First-principles data

PBE+U gives Sr2FeF6 in Cmce a net magnetization of 0.44 μ_B/atom.